Simulation summary

Task: estimate the HSE06 (partly with r2SCAN force constants) + T-matrix and Boltzmann transport result for Sc on In's site in bixbyite In2O3 (Ia-3) (C2-symmetric In site, charge +2, no free-carrier scattering) (remark: the same calculation in r2SCAN missed its lab check on dopants that give free carriers; the defect's scattering is probably a little low).
Answer: lattice thermal conductivity at room temperature for a defect concentration of 1 × 10¹⁷ cm⁻³ 12.8 W/(m·K), κ_L at room temperature with 1 × 10¹⁸ defects/cm³ 12.7 W/(m·K), lattice thermal conductivity at room temperature for a defect concentration of 1 × 10¹⁹ cm⁻³ 12.6 W/(m·K), lattice thermal conductivity at room temperature for a defect concentration of 1 × 10²⁰ cm⁻³ 11.4 W/(m·K) and lattice thermal conductivity κ_L (300 K, 1e21 defects/cm³) 7.52 W/(m·K)